* Ni(111)/polar orthorhombic hafnia-structured HfO2(100): r²SCAN+rVV10 with HSE06 band edges Φ_Bn 2.15 eV; vs measured: Ni on HfO2: Schottky barrier for electrons 3.4 eV (ALD film on (100) Si, internal photoemission)
* Pnma NdGaO3(100) on Pnma GdScO3(100): r²SCAN+rVV10 with HSE06 band edges (remark: 4f levels left out) band offset VBM(NdGaO3) − VBM(GdScO3) -0.15 eV, band offset CBM(NdGaO3) − CBM(GdScO3) -0.76 eV
* film of Ta5Si3 on β-Ga2O3(001): DFT (r2SCAN) interfacial energy 1.51 J/m²
* Mo3Ga on Ge(111): DFT (r2SCAN) interfacial energy 1.46 J/m²
* junction between CdS1−xSex (x = 0.125) and CdS0.625Se0.1875Te0.1875 on InP(001): HSE06+SOC band offset CBM(CdS0.625Se0.1875Te0.1875) − CBM(CdS0.875Se0.125) 0.018 eV, band offset VBM(CdS0.875Se0.125) − VBM(CdS0.625Se0.1875Te0.1875) -0.552 eV, calculated E_g(CdS0.875Se0.125) 1.969 eV, calculated E_g(CdS0.625Se0.1875Te0.1875) 1.434 eV
* P-62m CaAgAs(10-10) on C2/m As2Te3(001): r²SCAN+rVV10 with HSE06 band edges band offset VBM(CaAgAs) − VBM(As2Te3) 0.71 eV
* junction between PbHfxGe1−xO3 (x = 0.5) and BiScO3 on NdScO3(001): a dielectric-dependent hybrid+SOC (remark: this method failed a lab check: barrier for electrons) band offset CBM(BiScO3) − CBM(PbHf0.5Ge0.5O3) 0.249 eV
* orthorhombic CuTe(001) deposited on orthorhombic LaLuO3(111): r²SCAN+rVV10 shortest interatomic distance across the interface 2.92 Å, interface dipole potential 0.38 eV
* hexagonal C(0001) contact to tetragonal Bi2O2Se(112): r²SCAN+rVV10 with HSE06 band edges (remark: this method failed a lab check: a barrier's change between two metals on one substrate) Φ_Bp 0.57 eV
* junction between InxGa1−xP (x = 0.8125) and InxAl1−xP (x = 0.875) on GaAs0.4375Sb0.5625(001): HSE06+SOC band offset CBM(In0.875Al0.125P) − CBM(In0.8125Ga0.1875P) 0.115 eV, band offset VBM(In0.8125Ga0.1875P) − VBM(In0.875Al0.125P) 0.095 eV, calculated E_g(In0.8125Ga0.1875P) 1.315 eV, calculated E_g(In0.875Al0.125P) 1.525 eV
* Pm-3m AuZn(100) on F-43m BAs(100): r²SCAN+rVV10 shortest interatomic distance across the interface 2.20 Å, interface dipole potential -1.08 eV
* P-6m2 LiPd(10-11) on P63mc ZnO(10-10): r²SCAN+rVV10 with HSE06 band edges (remark: this method failed a lab check: a barrier's change between two metals on one substrate) Φ_Bn -0.02 eV, Φ_Bp 2.54 eV
* WSe2/SbI3 heterobilayer: r²SCAN+rVV10 with HSE06 band edges band offset CBM(WSe2) − CBM(SbI3) 0.508 eV
* P63/mmc Ti2InN(10-10) on Cmc21 Ag2GeS3(100): r²SCAN+rVV10 shortest interatomic distance across the interface 2.40 Å, interface dipole potential -0.97 eV
* 4H-SiC channel with an a-Hf0.6Si0.4O1.22N0.52 dielectric: r²SCAN with hybrid band edges (remark: a learned potential made the glass; this method failed a lab check: barrier for electrons) electron tunneling barrier 0.773 eV
* orthorhombic SiSe2(110) deposited on rhombohedral CuAlO2(01-12): r²SCAN+rVV10 work of separation W_sep 0.27 J/m², shortest interatomic distance across the interface 2.89 Å, interface dipole potential -0.42 eV
* hexagonal Ti5Si3(10-10) deposited on tetragonal VNi3(001): r²SCAN+rVV10 work of separation W_sep 5.10 J/m², shortest interatomic distance across the interface 2.31 Å, contact potential difference 0.07 eV
* cubic TiTc(110) deposited on monoclinic Cu2GeS3(010): r²SCAN+rVV10 shortest interatomic distance across the interface 2.30 Å, interface dipole potential -0.11 eV
* film of Ni2P on Ge(001): r²SCAN with HSE06 band edges (remark: this method failed its lab check) Φ_Bn 0.65 eV, Φ_Bp 0.00 eV
* film of TaRu on GaSb(110): DFT (r2SCAN) interfacial energy 0.26 J/m²
* film of PdCu on GaN(000-1): DFT (r2SCAN) interfacial energy 1.39 J/m²
* junction between In0.6875Al0.3125As0.5625Sb0.4375 and GaSb on GaSb(001): HSE06+SOC band offset CBM(GaSb) − CBM(In0.6875Al0.3125As0.5625Sb0.4375) 0.299 eV, band offset VBM(In0.6875Al0.3125As0.5625Sb0.4375) − VBM(GaSb) -0.349 eV, calculated E_g(In0.6875Al0.3125As0.5625Sb0.4375) 0.639 eV, calculated E_g(GaSb) 0.589 eV
* rhombohedral Y2C(10-14) deposited on orthorhombic ZnAs(100): r²SCAN+rVV10 shortest interatomic distance across the interface 1.96 Å, interface dipole potential -2.01 eV
* film of Er5Ga3 on 4H-SiC(000-1): DFT (r2SCAN) interfacial energy 1.12 J/m²